Within DFT-PBEsol, LiHg2TlSe4 (space group I-42m, tetragonal) is found to have a formation energy of -0.39 eV per atom.
Li2CaMgBr6 (space group R3, rhombohedral) was studied in SevenNet-l3i5 (machine-learned potential), where its formation energy equals -1.73 eV per atom.
Within DFT (LDA), PbCd3S4 (space group Pm, monoclinic) is found to have a formation energy of -0.65 eV per atom.
Within MS-PBEl, VCrP8 (space group C2, monoclinic) (remark: doubtful: it includes the strain energy of another functional's geometry) is found to have a formation energy of -0.29 eV per atom.